Sc3AsP2 in P-3m1 / r2SCAN (remark: metallic, and in good metals electrons carry most of the heat) / B/G 1.49 / longitudinal wave velocity 6.94 km s⁻¹ / vt 4.13 km s⁻¹ / average sound velocity 4.57 km s⁻¹ / θD 507 K / κL,min 1.2 W m-1 K-1